| Compound | Space group | System | Method | Frequency at 50% cumulative lattice thermal conductivity [cm-1] | Frequency at 90% cumulative lattice thermal conductivity [cm-1] |
|---|---|---|---|---|---|
| NiC2O4 | P21/c | at 300 K | r2SCAN+U | 88 | 211 |
| hexagonal close-packed Ni | - | evaluated at temperature T = 600 K | r²SCAN | 156 | 220 |
| CaCN2 | R-3m | evaluated at temperature T = 600 K | r²SCAN | 120 | 221 |
| Zr2O(PO4)2 | Cmce | at 600 K | r²SCAN | 80 | 292 |
| WSeS | P-3m1 | evaluated at temperature T = 300 K | r2SCAN+rVV10 | 93 | 133 |
| Pt2Mo-type VNi2 | Immm | at 600 K | r²SCAN | 157 | 239 |
| Tb2CuGe4O12 | P-1 | evaluated at temperature T = 600 K | r²SCAN | 50 | 223 |
| BiMgVO5 | P21/c | evaluated at temperature T = 600 K | r²SCAN | 40 | 211 |
| MgGa2Se2S2 | R-3m | evaluated at temperature T = 600 K | r2SCAN+rVV10 | 63 | 109 |
| Ti2Ge3Si | C2221 | evaluated at temperature T = 600 K | r²SCAN | 62 | 154 |
| NaGe2N3 | Cmc21 | evaluated at temperature T = 300 K | r²SCAN | 72 | 210 |
| CaGaO(BO3) | Ccc2 | at 300 K | r²SCAN | 51 | 151 |
| SbTeI | C2/m | at 300 K | r2SCAN+rVV10 | 32 | 122 |
| Sr2ZnBiAs | P21/m | evaluated at temperature T = 300 K | r2SCAN+rVV10 | 30 | 81 |
| RbLaSeS | R3m | at 600 K | r2SCAN+rVV10 | 51 | 95 |
| NiSn(PO4)2 | P21/m | evaluated at temperature T = 300 K | r2SCAN+U | 58 | 126 |
| garnet-type Sr3In2Ge3O12 | - | evaluated at temperature T = 300 K | r²SCAN | 47 | 148 |
| Cu2MgSiTe3S | Cm | at 300 K | r2SCAN+rVV10 | 30 | 68 |
| FeSn2 | I4/mcm | at 600 K | r²SCAN | 51 | 137 |
| β-MoB | - | evaluated at temperature T = 600 K | r²SCAN | 156 | 202 |
| Sm3Cu3Sb4 | I-43d | evaluated at temperature T = 300 K | r²SCAN | 42 | 118 |
| Ca3Sn2O7 | Cmc21 | evaluated at temperature T = 300 K | r²SCAN | 68 | 222 |
| Ni3P2Se8 | P-3m1 | evaluated at temperature T = 600 K | r2SCAN+rVV10 | 27 | 101 |
| AgMnCr4Se8 | F-43m | evaluated at temperature T = 600 K | r²SCAN | 33 | 96 |
| rock-salt SrS | - | evaluated at temperature T = 300 K | r2SCAN+rVV10 | 64 | 140 |
| InRh5S8 | F-43m | at 300 K | r²SCAN | 58 | 161 |
| Na4ScSbO6 | C2 | evaluated at temperature T = 600 K | r²SCAN | 71 | 255 |
| RbVF4·2H2O | C2/c | evaluated at temperature T = 300 K | r2SCAN+U | 50 | 324 |
| Sr3Ca3As4P2 | P-62m | evaluated at temperature T = 300 K | r2SCAN+rVV10 | 50 | 100 |
| γ-TeO2 | P212121 | at 600 K | r²SCAN | 39 | 279 |
| NiAsO4 | I41md | evaluated at temperature T = 300 K | r2SCAN+U | 105 | 299 |
| CaGaAlSe4 | P4/nbm | evaluated at temperature T = 600 K | r2SCAN+rVV10 | 48 | 148 |